Computed values

Task: estimate the EAM (force field) result for Pt4Cu (I4/m).
Answer: single-crystal elastic constant C44 97.83 GPa, isotropic Poisson ratio (VRH) 0.376, v$_{L}$ (polycrystal) 4.327 km/s, shear sound speed (polycrystalline) 1.929 km/s and θ$_{D}$ from the mean sound velocity 267.9 K

Q: What does DFT (PBEsol) give for tetragonal Ba10 Cd1 Mg1 (I4/mmm)?
A: The single-crystal elastic constant C44 is 10.11 GPa, the isotropic Poisson ratio (VRH) is 0.215, the v$_{L}$ (polycrystal) is 2.221 km/s, the shear sound speed (polycrystalline) is 1.339 km/s and the θ$_{D}$ from the mean sound velocity is 118.6 K.